First-principles data

With PBEsol+DMFT, we obtain for ZrMn2O6 (P-31m) (at 7.5 GPa) (remark: not the ground state) a largest local d moment surviving at long times in the paramagnet of 2.890 Bohr magnetons and a largest instantaneous d-shell magnetic moment of 3.095 Bohr magnetons. Calculations on Mn3HgTe4 (P1) with PBEsol+DMFT yield a largest local d moment surviving at long times in the paramagnet of 4.809 Bohr magnetons and a largest instantaneous d-shell magnetic moment of 4.829 Bohr magnetons. Calculations on ZnV2O6 (C2) with PBEsol+DMFT yield a largest local d moment surviving at long times in the paramagnet of 0.060 Bohr magnetons and a largest instantaneous d-shell magnetic moment of 1.468 Bohr magnetons. Calculations on Fe2Rh4SnPb (Cmmm) with PBEsol+DMFT yield a largest local d moment surviving at long times in the paramagnet of 2.869 Bohr magnetons and a largest instantaneous d-shell magnetic moment of 3.000 Bohr magnetons. With PBEsol+DMFT, we obtain for VAu (P4/nmm) (at the lattice parameters of TiAu) a largest local d moment surviving at long times in the paramagnet of 1.136 Bohr magnetons, a largest instantaneous d-shell magnetic moment of 2.264 Bohr magnetons and a quasiparticle mass enhancement of 2.261. Calculations on Ni3C (R-3c) (+1% [11-20] uniaxial strain) with PBEsol+DMFT yield a largest local d moment surviving at long times in the paramagnet of 0.064 Bohr magnetons, a largest instantaneous d-shell magnetic moment of 1.051 Bohr magnetons and a quasiparticle mass enhancement of 1.354. With PBEsol+DMFT, we obtain for MnRhPtAl (F-43m) a largest local d moment surviving at long times in the paramagnet of 3.907 Bohr magnetons and a largest instantaneous d-shell magnetic moment of 4.011 Bohr magnetons. With PBEsol+DMFT, we obtain for Nb2WAu2 (I4/mmm) a largest local d moment surviving at long times in the paramagnet of 0.082 Bohr magnetons, a largest instantaneous d-shell magnetic moment of 1.741 Bohr magnetons and a quasiparticle mass enhancement of 1.078. Calculations on Ta4CoSi (I422) (-1.6% [110] uniaxial strain) with PBEsol+DMFT yield a largest local d moment surviving at long times in the paramagnet of 0.149 Bohr magnetons, a largest instantaneous d-shell magnetic moment of 1.466 Bohr magnetons and a quasiparticle mass enhancement of 1.063. Calculations on Ni5Al3 (Cmmm) (+2% biaxial strain in the (100) plane) with PBEsol+DMFT yield a largest local d moment surviving at long times in the paramagnet of 0.074 Bohr magnetons, a largest instantaneous d-shell magnetic moment of 1.002 Bohr magnetons and a quasiparticle mass enhancement of 1.311. With PBEsol+DMFT, we obtain for Gd2MnFe2 (Immm) (P = 5 GPa) a largest local d moment surviving at long times in the paramagnet of 0.619 Bohr magnetons, a largest instantaneous d-shell magnetic moment of 2.149 Bohr magnetons and a quasiparticle mass enhancement of 1.683. With PBEsol+DMFT, we obtain for Co3Pt6CuNi2 (C2/m) a largest local d moment surviving at long times in the paramagnet of 1.648 Bohr magnetons, a largest instantaneous d-shell magnetic moment of 1.909 Bohr magnetons and a quasiparticle mass enhancement of 3.901. With PBEsol+DMFT, we obtain for TiPtSSe3 (P3m1) a largest local d moment surviving at long times in the paramagnet of 0.040 Bohr magnetons, a largest instantaneous d-shell magnetic moment of 1.465 Bohr magnetons and a quasiparticle mass enhancement of 1.085. Calculations on Ti2VAu (Ama2) with PBEsol+DMFT yield a largest local d moment surviving at long times in the paramagnet of 0.561 Bohr magnetons, a largest instantaneous d-shell magnetic moment of 2.083 Bohr magnetons and a quasiparticle mass enhancement of 1.400. With PBEsol+DMFT, we obtain for Co3NiGeSi3 (R3) a largest local d moment surviving at long times in the paramagnet of 0.052 Bohr magnetons, a largest instantaneous d-shell magnetic moment of 1.326 Bohr magnetons and a quasiparticle mass enhancement of 1.234. Calculations on Co2HfSi2 (I4/mmm) with PBEsol+DMFT yield a largest local d moment surviving at long times in the paramagnet of 0.116 Bohr magnetons, a largest instantaneous d-shell magnetic moment of 1.347 Bohr magnetons and a quasiparticle mass enhancement of 1.227.